First-principles data

| formula | case | theory | remark | result |
|---|---|---|---|---|
| amorphous Hf0.5Zr0.5O2 on amorphous SiO2 | model's only O atom bonded to four Zr in the amorphous Hf0.5Zr0.5O2 in a stack | PBEsol on HSE06 geometries | atoms' shifts narrowly missed their lab check; one small model of the interface | initial-state ΔEB(O 1s) relative to the mean EB inside amorphous Hf₀.₅Zr₀.₅O₂ 0.05 eV |
| aqueous conversion of [In(N2H5)(OH)(H2O)4]³⁺ (octahedral, singlet, ligand bound by 1 amine N, protonated at amine N) to [In(N2H4)(H2O)6]³⁺ (pentagonal bipyramidal, singlet, ligand bound by 1 amine N) | balanced by liquid water; ligand, in any protonation state: hydrazine | LC-ωPBE-D3(BJ)/SMD//B3LYP-D4 with no outer waters | not checked against measurements | standard Gibbs energy change (ΔG°, 25 °C) 22.3 kJ mol⁻¹ |
| gas-phase dissociative ionization e⁻ + Hacnac → CH3NHC(CH3)CHCO + CH3⁺ + 2 e⁻ | parent molecule: 4-methylamino-3-penten-2-one | PBE0-D3(BJ)//ωB97X-D3(BJ) | - | thermodynamic energy threshold E_thr at 0 K 13.60 eV |
| reaction SiH3I* → SiH2I* + H* on Si-terminated ZrSi2(021) (axes c < a < b) | - | optB88-vdW//rev-vdW-DF2 | the same calculation in rev-vdW-DF2 missed its lab check | transition-state energy relative to the adsorbed reactant 0.29 eV; Ea,app (from the gas-phase reactant) -0.31 eV |